Calculated properties

With DFT-PBEsol, we obtain for K1 La1 O6 Zr2 (space group I$\bar{4}$2m, #121) (biaxial ε$_∥$ = +3%, (100) plane) (remark: doubtful) an electron effective mass of 1.46 m₀.